DFT results

GaTeCl (Pnnm), Ga vacancy, in the growth limit that most favours this defect
functional: r2SCAN+rVV10 with HSE06 band edges
remark: further charges may be stable
defect formation energy E^f for a mid-gap Fermi level: 1.88 eV